Calculated properties

MnNi2Co3 (space group C2/m) by DFT (PBEsol) => average distance from the Ni site to its 8 nearest neighbors 2.448 Å